First-principles data

| Crystal | Space group | Functional | Result |
|---|---|---|---|
| K2NaRhF6 | Fm-3m | r2SCAN | mean electron effective mass 2.03 m_e |
| ScCu2 | I4/mmm | PBEsol | elastic constant C13 87.95 GPa; elastic constant C33 185.2 GPa; elastic constant C44 55.81 GPa; Poisson's ratio (Hill average) 0.317 |